Computed values

PBEsol ΔSCF on r2SCAN+rVV10 geometries gives a surface Hf atom (bonded to 6 O, and to F of the adsorbate; 1.0 Å below the adsorbate-free surface's top heavy atom) beside reacted SiF4 (split into F3Si (on Hf and O) and F (on Hf)) on clean (001)-oriented monoclinic HfO<sub>2</sub> surface (coverage 0.95 per nm²) (remark: its lab check passed, but had no case like this; the surface is metastable, as it has a lower form; its calibration, in a metal, may not carry over; other products may be lower; less sure for a transition metal in a compound) a Hf 4f7/2 binding energy (referenced to the vacuum level of the adsorbate-free surface, calibrated to one measured line) of 21.76 eV.